PBE gives the (11-20) surface of HfNbN2 in P-6m2 (6.1 Å film) a vacuum work function of 3.94 eV.
r2SCAN gives a 2D form of Mo2VS4Se2 in Cm (2 layers) (remark: doubtful) a vacuum work function of 5.57 eV.
LDA gives a 2D form of ZrMoSe2Te2 in Pm (1 layer) a vacuum work function of 5.05 eV.
PBEsol gives the (11-20) face of TiMoC in P3m1 (4.5 Å film) a vacuum work function of 3.60 eV.
PBE predicts that the (11-20) face of BiCu in P63/mmc (11.1 Å film) has a vacuum work function of 4.24 eV.
As measured, Ag (phase not stated) has a work function of 4.26 eV (polycrystal, not well substantiated, photoelectric). PBE+D4 predicts that the (0001) surface of 4H-Ag in P63/mmc (4.7 Å film) (remark: doubtful: the k-mesh, or the interpolation on it, may be too coarse) has a vacuum work function of 4.45 eV.
PBE predicts that the (001) face of ScAg2 in I4/mmm (9.0 Å film) has a vacuum work function of 4.41 eV.
PBEsol gives the (010) surface of TiIrSi2 in P21/m (8.0 Å film) a vacuum work function of 4.85 eV.
PBE gives the (11-20) surface of PbSnSb2 in P-6m2 (10.3 Å film) a vacuum work function of 4.36 eV.
r2SCAN gives the (010) surface of AuCuSn2 in Imm2 (5.3 Å film) a vacuum work function of 4.47 eV.
PBEsol gives a film with its surfaces parallel to the (0001) planes of Ti3Pb (about 10 Å thick) (remark: doubtful: the cells may be in different spin or electronic states, so their differences needn't come from the stated change) a vacuum work function of 4.30 eV.
rev-vdW-DF2 predicts that the (100) face of YScPb in I4/mmm (9.0 Å film) has a vacuum work function of 3.59 eV.
In the lab, CrB2 (P6/mmm) shows a work function of 3.2 eV (298 K). PBE gives the (11-20) surface of AlB2-type CrB2 in P6/mmm (7.4 Å film) a vacuum work function of 5.52 eV.
PBE+D3(BJ) predicts that a film with its surfaces parallel to the (010) planes of PbBi (about 13 Å thick (on the ordered crystal's own axes)) has a vacuum work function of 3.90 eV.
r2SCAN predicts that the (100) face of Hf4PtCd in C2/m (11.5 Å film) has a vacuum work function of 4.25 eV.
PBEsol gives the (010) surface of ScAl2In3N6 in C2/m (4.7 Å film) a vacuum work function of 4.89 eV.
In the lab, TiSi2 (Fddd) shows a work function of 3.95 eV. PBEsol predicts that the (100) surface of C49 TiSi2 in Cmcm (7.0 Å film) has a vacuum work function of 4.34 eV.
LDA predicts that the (100) face of Hf3Si2 in P4/mbm (3.5 Å film) has a vacuum work function of 4.05 eV.
LDA gives the (10-10) face of Pd5Ni in P-3m1 (9.6 Å film) (remark: doubtful) a vacuum work function of 5.22 eV.
Experiment gives Ga (Cmce) a work function of 4.12 eV (photoelectric). PBE predicts that the (010) face of elemental gallium in Cmce (15.5 Å film) has a vacuum work function of 4.50 eV.
LDA gives a 2D form of TiSn2SSe5 in Cm (1 layer) (remark: doubtful) a vacuum work function of 5.89 eV.
optB86b-vdW predicts that the (11-20) face of TaAl in P-6m2 (8.8 Å film) has a vacuum work function of 3.97 eV.
PBEsol gives the (110) face of NaAuPb in Fmmm (4.9 Å film) a vacuum work function of 3.51 eV.
r²SCAN+D3(BJ)-ATM predicts that a 2D form of 1T-titanium(IV) selenide in P-3m1 (1 layer) has a vacuum work function of 5.43 eV.
LDA gives the (11-20) face of CoPd in R-3m (6.7 Å film) a vacuum work function of 4.58 eV.
PBE gives the (100) face of WMo3N2 in Imm2 (8.4 Å film) a vacuum work function of 4.00 eV.
PBE gives the (010) face of IrCoSi2 in Pmc21 (12.4 Å film) a vacuum work function of 4.70 eV.
LDA gives the (010) surface of Ti9Se2 in Pbam (15.3 Å film) a vacuum work function of 3.64 eV.
PBEsol predicts that the (110) surface of RuCuAl2 in P4/mmm (4.3 Å film) has a vacuum work function of 4.78 eV.
PBE gives the (111) face of MoCo3 in Pm-3m (6.1 Å film) a vacuum work function of 5.02 eV.
PBE predicts that the (110) face of Fe2CoNi in P4/mmm (4.1 Å film) has a vacuum work function of 4.73 eV.
PBE gives a film with its surfaces parallel to the (0001) planes of Mg3Cd (about 10 Å thick, with Pd for the outermost Cd) a vacuum work function of 3.88 eV.